First-principles data

With ωB97M-V//r2SCAN+rVV10, we obtain for butanal adsorbed on amorphous HfO2 with 6.7 OH per nm² (adsorbed without dissociation, 0.84/nm²) (remark: not checked against measurements; one small patch, and a learned potential made the glass; a bond of the surface opens) an E_ads (negative for stable adsorption) of -1.19 eV.

Calculations on HCl adsorbed on Ge(100)-(2×1), with one H on each dimer atom (coverage 0.78 per nm², intact) with RPBE-D3//r2SCAN+rVV10 (remark: not checked against measurements) yield an E_ads (negative for stable adsorption) of -0.19 eV.

Calculations on Si2Cl6 on unpassivated, bare Ru(0001) (adsorbed without dissociation, 0.99/nm²) with vdW-DF2 (remark: the same calculation in r2SCAN+rVV10 missed its lab check; at best metastable, as a reacted form is lower in r2SCAN+rVV10) yield an E_ads (negative for stable adsorption) of -0.50 eV.

With r2SCAN+rVV10//rev-vdW-DF2, we obtain for RuO4 on the Al-terminated (100) surface of RuAl precovered with 22.3 Ru/nm² (lateral cell area: 1.07 nm²) (remark: the same calculation in rev-vdW-DF2 missed its lab check on clean surfaces; the program warned about an electronic state; it may split as it lands; the layer is metastable) an adsorption energy (negative values indicate binding) of -9.05 eV.

Calculations on Al(CH3CH(CH2)CH3)2(Me-AMD) adsorbed on the Al/Ni-terminated NiAl(110) surface (Me-amd: N,N'-dimethylacetamidinate) with rev-vdW-DF2 (remark: this method missed its lab check) yield an adsorption energy (negative values indicate binding) of -1.52 eV and a formation energy relative to Al(s), CH4(g), NH3(g) and H2(g) of 6.92 eV.

With HSE06-D3//r2SCAN+rVV10, we obtain for 1,5-cyclooctadiene adsorbed on hydroxylated α-Al2O3(0001), with 15.3 bridging OH per nm² (coverage 0.73 per nm², intact) (remark: not checked against measurements) an E_ads (negative for stable adsorption) of -0.88 eV.

Calculations on SiF2 adsorbed on α-quartz SiO2(0001) with 9.7 geminal silanols per nm² (coverage 0.70 per nm², intact) with RPBE-D3//r2SCAN+rVV10 (remark: the same calculation in r2SCAN+rVV10 missed its lab check) yield an E_ads (negative for stable adsorption) of -0.36 eV.

Calculations on 3-hexyne adsorbed on TiN(111), with a full layer of NH in the places of the next N (adsorbed without dissociation, 0.68/nm²) with r2SCAN+rVV10 (remark: not checked against measurements; an idealized termination) yield an E_ads (negative for stable adsorption) of -0.58 eV.

Calculations on Mo(CO)6 adsorbed on Si(111), with one H on each top Si atom (coverage 0.87 per nm², intact) with r2SCAN+rVV10 (remark: not checked against measurements) yield an E_ads (negative for stable adsorption) of -0.28 eV.

With ωB97M-V//r2SCAN+rVV10, we obtain for MgCp2 adsorbed on AlN(0001), with NH2 on three in four of the top Al atoms and NH3 on the rest (coverage 1.00 per nm², intact) (remark: not checked against measurements; the slab has an unscreened polarization field) an E_ads (negative for stable adsorption) of -0.61 eV.

Calculations on MoO2I adsorbed on the Mo(110) surface precovered with 8.9 × 10^14 C atoms/cm² (lateral cell area: 1.12 nm²) with RPBE//rev-vdW-DF2 (remark: the same calculation in rev-vdW-DF2 missed its lab check on clean surfaces; the surface itself rearranges; the layer rearranges into a higher form than its reference, and a lower one may exist; the layer has a lower arrangement that the search missed; may include a further rebuilding of the surface) yield an adsorption energy (negative values indicate binding) of -4.55 eV.

With HSE06-D3//r2SCAN+rVV10, we obtain for acetic acid adsorbed on bare monoclinic ZrO2(-111) (coverage 0.75 per nm², intact) (remark: at best metastable, as a reacted form is lower in r2SCAN+rVV10) an E_ads (negative for stable adsorption) of -1.69 eV.